At the PBE level, orthorhombic MnNiAs (Pmm2) (remark: doubtful: it includes the strain energy of another functional's geometry) shows a formation enthalpy of -0.11 eV/atom. At the PBEsol level, AlInGa2Sb4 (P3m1) (1 + 1 superlattice) (remark: doubtful) shows a GH of 23.13 GPa, a Hill-averaged Young's modulus of 59.98 GPa, an elastic tensor component C11 of 79.47 GPa, an elastic tensor component C12 of 40.30 GPa, an elastic tensor component C13 of 25.10 GPa and an elastic tensor component C33 of 102.5 GPa. According to PET-OMAD-S (machine-learned potential), CuAu-ordered GaP0.5As0.5 has a cell volume per atom of 21.4 Å³ per atom. According to PBE, Mn2NiCuBiSb (Pmm2) (1 + 1 superlattice) (remark: doubtful: it includes the strain energy of another functional's geometry) has a formation enthalpy of 0.06 eV/atom. According to PBE+D3(BJ), a sheet of HfSTe (two layers, turned 180°, Te over Te) has a lattice constant a of 3.745 Å, a nearest-neighbor distance averaged over all atoms of 2.649 Å, a z_max − z_min of the atomic positions of 9.554 Å and a vertical separation of the two layer centers of 6.327 Å. According to LDA, NbMoSe2S2 (P-6m2) (2 + 2 superlattice) has a computed Eg of 0.00 eV. According to PBE, orthorhombic MnCo3 (Pmm2) (remark: doubtful) has a formation enthalpy of 0.07 eV/atom. According to revTPSS, hexagonal HfWN2 (P-6m2) (remark: doubtful: it includes the strain energy of another functional's geometry) has a formation enthalpy of -0.96 eV/atom. At the MACE-MPA-0 (machine-learned potential) level, Ca4AsPO (I4mm) (1 + 1 superlattice) shows a formation enthalpy of -1.73 eV/atom. According to PBEsol, NaAgAu2O2 (Cmme) (2 + 2 superlattice) (remark: doubtful) has a formation enthalpy of -0.39 eV/atom. At the PET-OMat-S (machine-learned potential) level, monoclinic Zr2NbNiSi4 (Pm) shows a GH of 66.11 GPa, a Hill-averaged Young's modulus of 172.1 GPa, a largest normal-mode wavenumber at the simulation cell's Brillouin-zone center of 418.9 cm-1, a Poisson's ratio (Hill) of 0.302, a speed of sound (longitudinal, polycrystalline) of 6.314 km s⁻¹ and a speed of sound (shear waves, polycrystal) of 3.364 km s⁻¹. According to r2SCAN, WMoP2SbAs (Pm) (2 + 2 superlattice) has an average distance from As to its 4 nearest neighbors of 2.561 Å and an average distance from Sb to its 4 nearest neighbors of 2.695 Å.